Crystal & Symmetry & Case & Method & Calculated min. direct gap [eV] \\
\hline
CsPbBiBr$_6$ & P312, #149 & - & r²SCAN+D3(BJ) & 3.502 \\
Sr$_2$MgI$_6$ & C2/m, #12 & - & r2SCAN & 3.849 \\
CaGa$_2$Sb$_2$O$_7$ & R32, #155 & - & LDA & 3.120 \\
Be2SnGeAs4 & I-4 & +1% biaxial strain in the (001) plane & RS-DDH & 1.461 \\